Computed values

Within Tersoff (force field), Ge₃Si₇ (space group R3m) (ε_biax = +3% in the (0001) plane, all other strains zero) is found to have an energy relative to the unstrained cell of 24.89 meV/atom and a mean in-plane stress, positive in tension of 6.001 GPa.